First-principles data

ωB97M-V/SMD//B3LYP-D4 run on third transition state in the aqueous cleavage of the Nb-N bond of NbO(OH)2-NHNbO(OH)2 (a cluster model of the oxidised surface of a nitride of Nb) by HF2⁻, 3 further explicit waters, etchant at 1 mol/L, a path on which the metal first binds the new group; at this point: Nb-N breaks (remark: the vibrations don't confirm a saddle) finished: WBI(Nb–N_leaving) = 0.03, IAO atomic charge at the Nb centre = 1.89 e, IAO atomic charge on the departing N atom = -0.90 e